Ra₂GaF₇ (space group C2/m, #12) / r2SCAN+rVV10 / calculated bandgap: 6.41 eV
Rb2HfOF4 (space group P4/mmm) / DD-r2SCANH with spin-orbit coupling / lowest direct band-to-band transition energy minus band gap in DD-r2SCANH: 0.00 eV
Sr5Fe6O18 (space group Immm) / r²SCAN / mean atomic volume: 11.3 Å3/atom
HfTi2N3Cl3 (space group Aea2), no spin / r2SCAN+rVV10 / formation enthalpy: -1.96 eV/atom
SrCuF₄ (space group P4/mbm, #127) / the learned potential PET-MAD, at its own relaxed structure and not DFT's / MLFF-relaxed volume: 14.12 Å3/atom / formation energy of the structure optimised solely with a machine-learnt potential: -2.939 eV/atom / E_hull (ML potential only, no DFT relaxation): 45 meV/atom
LiRuSi (space group P4/nmm, #129) / r²SCAN / mean atomic volume: 17.0 Å3/atom
La2CuTcO6 (space group P21/c) / r2SCAN+rVV10 / formation enthalpy: -2.63 eV/atom
Cu₆I₅Br (space group P3m1, #156) / r2SCAN+D3 / formation enthalpy: -0.17 eV/atom
V₃CAs (space group Cmcm, #63) / r²SCAN / shear modulus G: 85.7 GPa / Young modulus: 225 GPa
LiTlZn₂Se₄ (space group I-42m, #121) / r2SCAN+rVV10 / formation enthalpy: -0.77 eV/atom
CuFeGe₂O₆ (space group C2/c, #15) / r²SCAN / maximum local magnetic moment: 3.77 Bohr magnetons / saturation magnetic polarisation Js: 0.00 T / energetic preference for ferromagnetism over the lowest-lying alternative ordering: -12 meV per magnetic atom
LiAcS₂ (space group R-3m, #166) / r2SCAN+rVV10 / mass density: 5.02 g/cc / ΔE vs. competing phases: 126 meV/atom / energy of cohesion: 4.95 eV/atom
TlAgHgTeSe (space group Cmc21) / r2SCAN+rVV10 / magnetic moment per atom: 0.00 μ_B/atom
SiH₃F (space group P2₁/c, #14) / r2SCAN+D4 / mass density: 1.34 g/cc / ΔE vs. competing phases: 31 meV/atom
Cs₃FeO₄ (space group Pba2, #32) / r2SCAN+U / mass density: 2.50 g/cc
RbPrO₂ (space group Cmcm, #63) / r²SCAN (remark: 4f moments left out) / magnetic moment per atom: 0.00 μ_B/atom
Cs₂LiAgCl₆ (space group I4/mmm, #139) / r2SCAN+rVV10 / formation enthalpy: -1.60 eV/atom
NaLaAsH (space group P-6m2, #187) / GGA-PBE / formation enthalpy: -0.70 eV/atom
Ba₃V₂O₇ (space group I4/mmm, #139) / r2SCAN+U+rVV10 / mean atomic volume: 13.9 Å3/atom
phenakite-type Li₂BeF₄ / DD-r2SCANH / lowest direct band-to-band transition energy minus band gap in DD-r2SCANH: 0.00 eV
Th₂Be (space group I4/mcm, #140) / r²SCAN / mass density: 10.52 g/cc / energy of cohesion: 5.14 eV/atom / DOS(EF): 0.85 per eV per atom
LiAsTe₂ (space group Cc, #9) / HSE / calculated bandgap: 0.73 eV
Sc2Rh5AgB2 (space group Cmmm) / r²SCAN / magnetic moment per atom: 0.00 μ_B/atom
Yb₂MgI₆ (space group P-31m, #162) / HSE / calculated smallest direct gap: 2.95 eV